| Formula | Space group | Case | Functional | Result | experiment |
|---|---|---|---|---|---|
| Cs | P63/mmc | (0001) facet, 8.8 Å thick layer | PBEsol | WF 2.09 eV | Cs (Im-3m): work function = 2.14 eV (thermionic) |
| D023 ZrAl3 | I4/mmm | (100) facet, 10.0 Å thick layer | EAM (force field) | E_surf 1.03 J/m2 | - |